First-principles data

## Sr2LaFe2O7 (I4/mmm)
HSE06 hybrid DFT results
largest unsigned sphere-projected magnetic moment among iron sites: 3.77 μ_B
largest unsigned sphere-projected magnetic moment among oxygen sites: 0.15 μ_B

## Ni$_3$Au$_2$Sn$_2$ (No. 166)
r2SCAN meta-GGA results
electric field gradient V$_{zz}$ at Sn: 15.0 ×10²¹ V/m²
asymmetry parameter η of the Sn EFG tensor: 0.00

## C$_3$H$_9$ClN$_2$O$_2$ (No. 4)
r2SCAN+rVV10 results
ΔE(VB1–VB2): 0.00 eV

## Y$_7$Rh$_6$Sn$_{23}$ (No. 164)
r2SCAN meta-GGA results
DOS at the Fermi level: 0.20 per eV per atom

## ordered Ba$_{0.2}$Sr$_{0.8}$S (No. 71)
r2SCAN+rVV10 results
electric field gradient V$_{zz}$ at Ba: 4.52 ×10²¹ V/m²
asymmetry parameter η of the Ba EFG tensor: 0.95
modulus of the barium nuclear quadrupole coupling e²Qq/h: 25.8 MHz
highest-frequency Ba NQR line: 14.7 MHz

## TaV$_2$Sn (No. 123)
r2SCAN meta-GGA results
ħω_p (intraband, unscreened): 2.58 eV
unscreened plasma energy (minimum over polarisation directions): 2.44 eV
lowest plasmon energy: 18.78 eV
opaque-surface solar absorptance α$_{sol}$: 45 %
VLT (10 nm film): 16 %
width of the energy range where the principal components of Re ε differ in sign: 0.00 eV

## tungsten dinitride (No. 227)
r2SCAN meta-GGA results
average volume of tungsten atoms by Bader partitioning: 13.3 Å3
average volume of nitrogen atoms by Bader partitioning: 21.2 Å3

## tin monosulfide (No. 186)
r2SCAN+rVV10 results
real part of the dielectric constant at a wavelength of 633 nm: 14
ε$_2$ at 633 nm: 1.7

## AgCl6Pb2Tl (R3)
r2SCAN+rVV10 results
electric field gradient V$_{zz}$ at Tl: 7.53 ×10²¹ V/m²
asymmetry parameter η of the Tl EFG tensor: 0.00
electric field gradient V$_{zz}$ at Ag: 1.34 ×10²¹ V/m²
asymmetry parameter η of the Ag EFG tensor: 0.00

## Sr4MgGa2 (R-3m)
r2SCAN meta-GGA results
DOS at the Fermi level: 0.68 per eV per atom

## LaSnTe$_3$ (No. 12)
r2SCAN+SOC results
r2SCAN+SOC band gap: 0.14 eV

## MoFe4Ir (F-43m)
r2SCAN meta-GGA results
reflectance at 450 nm: 60 %
reflectance at 550 nm: 63 %
reflectance at 633 nm: 64 %
reflectance at 650 nm: 63 %

## MgNiGe$_2$ (No. 63)
r2SCAN meta-GGA results
ħω_p (intraband, unscreened): 5.29 eV
unscreened plasma energy (minimum over polarisation directions): 4.83 eV
lowest plasmon energy: 16.84 eV
quasi-static Q$_{LSPR}$ (−ε$_1$/ε$_2$) at 633 nm: 0.15
opaque-surface solar absorptance α$_{sol}$: 38 %
VLT (10 nm film): 20 %

## Dy$_3$Se$_4$ (No. 220)
r2SCAN meta-GGA results
real part of the dielectric constant at a wavelength of 633 nm: 5.3
ε$_2$ at 633 nm: 3.8

## Rb$_3$Bi$_2$Cl$_6$F$_3$ (No. 164)
HSE06 hybrid DFT results
calculated minimum direct band gap: 4.15 eV
calculated band gap with SOC: 3.28 eV
calculated minimum direct band gap with spin-orbit coupling: 3.34 eV

## Ac$_2$MnN$_4$ (No. 11)
r2SCAN meta-GGA results
distance between the nearest manganese and nitrogen atoms: 1.70 Å
distance between the nearest actinium and nitrogen atoms: 2.62 Å